DFT results

## hafnium(IV) oxide (HfO2), sheet, biaxial strain ε_∥ = -1.2%
PET-MAD-S 1.6 (machine-learned potential) results
E(ε) − E(0): 5.685 meV atom⁻¹
average in-plane stress (tensile positive): -2.559 N/m

## GeO8SiSn2 in I-4, -0.8% isotropic strain within the (110) plane
DFT-PBEsol results
E(ε) − E(0): 1.192 meV atom⁻¹
average in-plane stress (σ_xx + σ_yy)/2 (tensile > 0): -2.074 GPa

## Mo2NbW in P2/m, +1% isotropic strain within the (001) plane
PET-OMat-S (machine-learned potential) results
E(ε) − E(0): 3.592 meV atom⁻¹
average in-plane stress (σ_xx + σ_yy)/2 (tensile > 0): 3.446 GPa

## Ga2In2SSe3 in R3m, -1.6% isotropic strain within the (0001) plane
PBE+D3(BJ) results
E(ε) − E(0): 4.139 meV atom⁻¹
average in-plane stress (σ_xx + σ_yy)/2 (tensile > 0): -1.568 GPa

## Ba2O9SrTi3 in P4mm, -1.5% isotropic strain within the (100) plane
rigid-ion Morse (force field) results
remark: doubtful
E(ε) − E(0): 4.035 meV atom⁻¹
average in-plane stress (σ_xx + σ_yy)/2 (tensile > 0): -3.518 GPa

## AlAs2Ga2P in I-4m2, -0.75% [100] uniaxial strain
DFT-PBEsol results
E(ε) − E(0): 0.498 meV atom⁻¹
longitudinal stress in uniaxial tension (+) or compression (−): -0.899 GPa

## CGePbSi in P3m1, -3.6% isotropic strain within the (0001) plane
PET-OMAD-S (machine-learned potential) results
E(ε) − E(0): 30.25 meV atom⁻¹
average in-plane stress (σ_xx + σ_yy)/2 (tensile > 0): -7.185 GPa

## AuHgPb8 in C222, +3% isotropic strain within the (010) plane
MACE-MPA-0 (machine-learned potential) results
E(ε) − E(0): 2.519 meV atom⁻¹
average in-plane stress (σ_xx + σ_yy)/2 (tensile > 0): 0.467 GPa